Calculated properties

Compound	System	Theory	Remark	Result
Si(110):Cl	reaction H(g) + Cl* → HCl(g) (abstraction by a radical) at a surface Si atom, 1.25 nm² slab cell	r²SCAN+rVV10	includes the strain of a crowded layer	d(H–Cl) at the TS (bond formed) 1.79 angstrom; R(Si-Cl) in the transition-state geometry, bond broken 2.16 angstrom; ν_i(TS), lower bound 629 cm⁻¹
α-cristobalite SiO2(101) surface with a single-silanol density of 4.9 nm⁻²	reaction O-MoCl4* + H2 → O-MoHCl3* + HCl (co-reactant's ligand exchange; following O-H* + MoCl5 → O-MoCl4* + HCl; the grafted Mo is bonded to one O of the surface), 1.63 nm² slab cell	r²SCAN+rVV10	-	d(H–Cl) at the TS (bond formed) 1.58 angstrom; d(Mo–H) at the TS (bond formed) 1.83 angstrom; R(H-H) in the transition-state geometry, bond broken 0.95 angstrom; R(Mo-Cl) in the transition-state geometry, bond broken 2.61 angstrom; ν_i(TS), lower bound 277 cm⁻¹
germanium (100)-(2×1) surface, dimer dangling bonds each saturated by one H	reaction Ge-H* + BCl3 → Ge-BCl2* + HCl (ligand exchange on a hydrogen-ended surface), 1.28 nm² slab cell	r²SCAN+rVV10	-	d(H–Cl) at the TS (bond formed) 1.56 angstrom; d(B–Ge) at the TS (bond formed) 2.22 angstrom; R(Ge-H) in the transition-state geometry, bond broken 1.97 angstrom; R(B-Cl) in the transition-state geometry, bond broken 2.34 angstrom; ν_i(TS), lower bound 638 cm⁻¹
a-InGaZnO4 (6.9 OH/nm²)	reaction O-H* + SiCl4 → O-SiCl3* + HCl (first ligand exchange), periodic cell with a 1.16 nm² cross section	r²SCAN+rVV10	one patch of a glass that a learned potential made	TS bond length of the new H-Cl bond 1.91 angstrom; TS bond length of the new Si-O bond 1.69 angstrom; saddle-point distance R(O···H) of the bond broken in the reaction 1.02 angstrom; saddle-point distance R(Si···Cl) of the bond broken in the reaction 2.66 angstrom
otherwise H-covered 4H-SiC(000-1)	reaction H(g) + SiH2Cl* → SiH2* + HCl(g) (abstraction by a radical) at a surface C atom, a neighbouring C bears H, 0.98 nm² cell	r²SCAN+rVV10	-	TS bond length of the new H-Cl bond 1.52 angstrom; saddle-point distance R(Si···Cl) of the bond broken in the reaction 2.39 angstrom; lower bound on the magnitude of the unstable-mode frequency at the transition state 356 cm⁻¹